DFT results

Crystal; Theory; Remark; Result; lab value
Er on BAs(001); r2SCAN with HSE06 band edges; "this method failed a lab check: a barrier's change between two contacts on one III–V crystal; this method failed a lab check: a barrier's change between two nitrides or other such compounds on Si or Ge; 4f levels left out"; "electron barrier 1.05 eV; hole barrier 0.707 eV"; -
cubic LaRu₂(110)/hexagonal AlN(11-20) interface; r2SCAN+rVV10 with HSE06 band edges; this method failed a lab check: a barrier's change between two metals on one substrate; "electron barrier 2.86 eV; hole barrier 2.78 eV"; -
α-Al(111)/rhombohedral CdCl₂(0001) interface; r2SCAN+rVV10 with HSE06 band edges; this method failed a lab check: a barrier's change between two metals on one substrate; "electron barrier 0.193 eV; hole barrier 4.67 eV"; -
NiSi/Si(001) metal-semiconductor junction; r2SCAN with HSE06 band edges; -; "electron barrier 0.573 eV; hole barrier 0.546 eV"; NiSi on Si: Schottky barrier for electrons 0.65 eV ((100) face, n-type, no interfacial sulfur, I-V), Schottky barrier for holes 0.4 eV (p-type Si, optical barrier)
L21 Co₂FeSi(111)/rhombohedral CdCl₂(0001) interface; r2SCAN+rVV10 with HSE06 band edges; this method failed a lab check: a barrier's change between two metals on one substrate; "electron barrier 0.0672 eV; hole barrier 4.79 eV"; -
L12 VRh₃(110)/hexagonal AlN(11-20) interface; r2SCAN+rVV10 with HSE06 band edges; this method failed a lab check: a barrier's change between two metals on one substrate; "electron barrier 2.77 eV; hole barrier 2.87 eV"; -
Sn(100)/wurtzite-structured ZnO(11−20); r2SCAN+rVV10 with HSE06 band edges; -; electron barrier -0.0530 eV; -
body-centered tetragonal In(101)/hexagonal MgTe(10-10) interface; r2SCAN+rVV10 with HSE06 band edges; this method failed a lab check: a barrier's change between two metals on one substrate; "electron barrier 1.60 eV; hole barrier 1.51 eV"; -
hexagonal Tm(10-11)/trigonal Li₂ZrF₆(10-10) interface; r2SCAN+rVV10 with HSE06 band edges; "this method failed a lab check: a barrier's change between two metals on one substrate; 4f levels left out"; "electron barrier 0.853 eV; hole barrier 8.13 eV"; -
PdBi₂/1L ZrSe₂ contact; r2SCAN+rVV10 with HSE06 band edges; this method failed a lab check: a barrier's change between two contacts, against spectra; "electron barrier 0.227 eV; hole barrier 0.815 eV"; -
cubic FeCo(110)/rock-salt MgO(100) interface, coincidence cell 2; r2SCAN+rVV10 with HSE06 band edges; this method failed a lab check: a barrier's change between two metals on one substrate; "electron barrier 3.32 eV; hole barrier 3.37 eV"; -
α-Al(100)/orthorhombic Sr₃Sn₂O₇(100) interface; r2SCAN+rVV10 with HSE06 band edges; this method failed a lab check: a barrier's change between two metals on one substrate; "electron barrier -0.253 eV; hole barrier 4.38 eV"; -
Mo(110)/TiO₂(101) (rutile type); r2SCAN+rVV10 with HSE06 band edges; -; electron barrier 0.506 eV; -
Co₂Si/ZnS(110) metal-semiconductor junction; r2SCAN with HSE06 band edges; "this method failed a lab check: a barrier's change between two contacts on one III–V crystal; this method failed a lab check: a barrier's change between two nitrides or other such compounds on Si or Ge"; "electron barrier 1.74 eV; hole barrier 1.61 eV"; -
Re(0001)/zircon-structured YVO₄(100); r2SCAN+rVV10 with HSE06 band edges; -; electron barrier 0.474 eV; -
hexagonal Ru(10-11)/grossite CaAl₄O₇(110) interface, coincidence cell 2; r2SCAN+rVV10 with HSE06 band edges; this method failed a lab check: a barrier's change between two metals on one substrate; "electron barrier 2.32 eV; hole barrier 3.56 eV"; -